glassy Y2Si2O7, one H2O molecule, at one cell's bottleneck, in a ring of 3 Y, 3 Si and 6 O atoms, centred 1.67 Å from the nearest atom of the undisturbed glass, closest contact H to O 1.72 Å, at the transition state | r²SCAN+rVV10 (remark: a learned potential made the glass; for the intact gas, which may also react with the glass; a lower path may be missing) | 7th highest guest harmonic frequency in the frozen-host approximation: 450 cm^-1 | 8th highest guest harmonic frequency in the frozen-host approximation: 350 cm^-1
amorphous MgSiO3, one triplet O2 molecule, at one cell's lowest site, centred 2.6 Å from the nearest atom of the undisturbed glass, closest contact O to Mg 2.31 Å, at rest | r²SCAN+rVV10 (remark: a learned potential made the glass; bonds of the glass change; the search can miss sites where the gas takes an electron or reacts) | largest harmonic wavenumber of the guest species with the host immobilized: 1570 cm^-1 | 2nd highest harmonic vibrational wavenumber of the guest in the rigid glass: 230 cm^-1 | 3rd highest harmonic frequency from the guest-only partial Hessian: 210 cm^-1 | 4th highest guest harmonic frequency in the frozen-host approximation: 180 cm^-1 | 5th highest guest harmonic frequency in the frozen-host approximation: 170 cm^-1 | 6th highest guest harmonic frequency in the frozen-host approximation: 120 cm^-1
borosilicate glass with an atomic ratio B:Si = 4:15 (modeled as Si30B8O72), one HF molecule, most favorable site in one cell, center to nearest glass atom 2.64 Å before insertion, shortest contact after insertion 1.69 Å for H–O, no thermal motion | r²SCAN+rVV10 (remark: the glass is a bond-switching model) | largest harmonic wavenumber of the guest species with the host immobilized: 3550 cm^-1 | 2nd highest harmonic vibrational wavenumber of the guest in the rigid glass: 760 cm^-1 | 3rd highest harmonic frequency from the guest-only partial Hessian: 640 cm^-1 | 4th highest guest harmonic frequency in the frozen-host approximation: 190 cm^-1 | 5th highest guest harmonic frequency in the frozen-host approximation: 90 cm^-1 | 6th highest guest harmonic frequency in the frozen-host approximation: 70 cm^-1
amorphous HfAl2O5, one H2 molecule, at one cell's bottleneck, in a ring of 3 Al, 2 Hf and 5 O atoms, centred 1.59 Å from the nearest atom of the undisturbed glass, closest contact H to O 1.93 Å, at the transition state | r²SCAN+rVV10 (remark: a learned potential made the glass; bonds of the glass change; for the intact gas, which may also react with the glass) | largest harmonic wavenumber of the guest species with the host immobilized: 4370 cm^-1 | 2nd highest harmonic vibrational wavenumber of the guest in the rigid glass: 1010 cm^-1 | 3rd highest harmonic frequency from the guest-only partial Hessian: 880 cm^-1 | 4th highest guest harmonic frequency in the frozen-host approximation: 680 cm^-1 | 5th highest guest harmonic frequency in the frozen-host approximation: 550 cm^-1
glassy ZrSiO4, one Kr atom, most favorable site in one cell, center to nearest glass atom 2.75 Å before insertion, shortest contact after insertion 2.93 Å for Kr–O, no thermal motion | r²SCAN+rVV10 (remark: a learned potential made the glass) | largest harmonic wavenumber of the guest species with the host immobilized: 120 cm^-1 | 2nd highest harmonic vibrational wavenumber of the guest in the rigid glass: 70 cm^-1 | 3rd highest harmonic frequency from the guest-only partial Hessian: 50 cm^-1
glassy La2Si2O7, one H2 molecule, most favorable site in one cell, center to nearest glass atom 2.55 Å before insertion, shortest contact after insertion 2.25 Å for H–O, no thermal motion | r²SCAN+rVV10 (remark: a learned potential made the glass) | largest harmonic wavenumber of the guest species with the host immobilized: 4290 cm^-1 | 2nd highest harmonic vibrational wavenumber of the guest in the rigid glass: 620 cm^-1 | 3rd highest harmonic frequency from the guest-only partial Hessian: 480 cm^-1 | 4th highest guest harmonic frequency in the frozen-host approximation: 420 cm^-1 | 5th highest guest harmonic frequency in the frozen-host approximation: 350 cm^-1 | 6th highest guest harmonic frequency in the frozen-host approximation: 310 cm^-1
glassy GeS2, one H2O molecule, saddle point at a single cell's diffusion bottleneck, whose center is 2.58 Å from the closest atom of the guest-free glass, closest contact d(H–S) = 2.44 Å | r²SCAN+rVV10 (remark: a learned potential made the glass; what the saddle joins is unconfirmed; the barrier is only a lower bound for its path; one of the path's saddles is unconfirmed, so the barrier may be too low; a lower path may be missing) | 7th highest guest harmonic frequency in the frozen-host approximation: 160 cm^-1 | 8th highest guest harmonic frequency in the frozen-host approximation: 120 cm^-1
glassy Hf2Si2O5N2, one triplet O2 molecule, most favorable site in one cell, center to nearest glass atom 2.42 Å before insertion, shortest contact after insertion 2.28 Å for O–Hf, no thermal motion | r²SCAN+rVV10 (remark: a learned potential made the glass; the search can miss sites where the gas takes an electron or reacts; the gas is partly an ion, which semilocal DFT favours; some of the gas's spin passes to the glass) | largest harmonic wavenumber of the guest species with the host immobilized: 1200 cm^-1 | 2nd highest harmonic vibrational wavenumber of the guest in the rigid glass: 410 cm^-1 | 3rd highest harmonic frequency from the guest-only partial Hessian: 300 cm^-1 | 4th highest guest harmonic frequency in the frozen-host approximation: 230 cm^-1 | 5th highest guest harmonic frequency in the frozen-host approximation: 210 cm^-1 | 6th highest guest harmonic frequency in the frozen-host approximation: 170 cm^-1
amorphous SnO2, one triplet O2 molecule, at one cell's bottleneck, in a ring of 5 Sn and 5 O atoms, centred 1.66 Å from the nearest atom of the undisturbed glass, closest contact O to O 2.20 Å, at the transition state | r²SCAN+rVV10 (remark: a learned potential made the glass; bonds of the glass change; the search can miss sites where the gas takes an electron or reacts; one of the path's saddles is unconfirmed, so the barrier may be too low) | largest harmonic wavenumber of the guest species with the host immobilized: 1370 cm^-1 | 2nd highest harmonic vibrational wavenumber of the guest in the rigid glass: 350 cm^-1 | 3rd highest harmonic frequency from the guest-only partial Hessian: 290 cm^-1 | 4th highest guest harmonic frequency in the frozen-host approximation: 240 cm^-1 | 5th highest guest harmonic frequency in the frozen-host approximation: 130 cm^-1
glassy MgAl2O4, one H2 molecule, at one cell's bottleneck, in a ring of 4 Al, 1 Mg and 5 O atoms, centred 1.55 Å from the nearest atom of the undisturbed glass, closest contact H to O 1.89 Å, at the transition state | r²SCAN+rVV10 (remark: a learned potential made the glass) | largest harmonic wavenumber of the guest species with the host immobilized: 4340 cm^-1 | 2nd highest harmonic vibrational wavenumber of the guest in the rigid glass: 1110 cm^-1 | 3rd highest harmonic frequency from the guest-only partial Hessian: 640 cm^-1 | 4th highest guest harmonic frequency in the frozen-host approximation: 610 cm^-1 | 5th highest guest harmonic frequency in the frozen-host approximation: 460 cm^-1
amorphous Y2O3, one N2 molecule, at one cell's bottleneck, in a ring of 4 Y and 4 O atoms, centred 1.91 Å from the nearest atom of the undisturbed glass, closest contact N to O 2.32 Å, at the transition state | r²SCAN+rVV10 (remark: a learned potential made the glass) | largest harmonic wavenumber of the guest species with the host immobilized: 2280 cm^-1 | 2nd highest harmonic vibrational wavenumber of the guest in the rigid glass: 370 cm^-1 | 3rd highest harmonic frequency from the guest-only partial Hessian: 350 cm^-1 | 4th highest guest harmonic frequency in the frozen-host approximation: 270 cm^-1 | 5th highest guest harmonic frequency in the frozen-host approximation: 180 cm^-1
glassy Sc2O3, one triplet O2 molecule, most favorable site in one cell, center to nearest glass atom 1.09 Å before insertion, shortest contact after insertion 2.15 Å for O–Sc, no thermal motion | r²SCAN+rVV10 (remark: a learned potential made the glass; bonds of the glass change; the search can miss sites where the gas takes an electron or reacts; the gas is partly an ion, which semilocal DFT favours; some of the gas's spin passes to the glass) | largest harmonic wavenumber of the guest species with the host immobilized: 1140 cm^-1 | 2nd highest harmonic vibrational wavenumber of the guest in the rigid glass: 390 cm^-1 | 3rd highest harmonic frequency from the guest-only partial Hessian: 260 cm^-1 | 4th highest guest harmonic frequency in the frozen-host approximation: 240 cm^-1 | 5th highest guest harmonic frequency in the frozen-host approximation: 230 cm^-1 | 6th highest guest harmonic frequency in the frozen-host approximation: 170 cm^-1
glassy TiSi2O6, one Xe atom, at one cell's bottleneck, in a ring of 2 Ti, 5 Si and 7 O atoms, centred 1.53 Å from the nearest atom of the undisturbed glass, closest contact Xe to Ti 2.74 Å, at the transition state | r²SCAN+rVV10 (remark: a learned potential made the glass; bonds of the glass change) | largest harmonic wavenumber of the guest species with the host immobilized: 170 cm^-1 | 2nd highest harmonic vibrational wavenumber of the guest in the rigid glass: 120 cm^-1
amorphous SiO2 network averaging 1/6 OH group per Si atom (model stoichiometry Si36O75H6), one NH3 molecule, at one cell's bottleneck, in a ring of 11 Si and 11 O atoms, centred 2.21 Å from the nearest atom of the undisturbed glass, closest contact H to O 2.02 Å, at the transition state | r²SCAN+rVV10 (remark: the glass is a bond-switching model; a lower path may be missing) | 7th highest guest harmonic frequency in the frozen-host approximation: 470 cm^-1 | 8th highest guest harmonic frequency in the frozen-host approximation: 460 cm^-1 | 9th highest guest harmonic frequency in the frozen-host approximation: 320 cm^-1 | 10th highest guest harmonic frequency in the frozen-host approximation: 260 cm^-1 | 11th highest guest harmonic frequency in the frozen-host approximation: 200 cm^-1